Computed values

Crystal	System	Method	Remark	Smallest eigenvalue of the on-site force-constant matrix of Au [eV/Å²]	Au self-force constant in the principal direction of intermediate stiffness [eV/Å²]	on-site force constant of Au along the stiffest direction [eV/Å²]
AlN	gold interstitial, in the q = +1 charge state	r2SCAN meta-GGA	rough, as an atom is too loosely held to be harmonic	2.1	16.3	47.8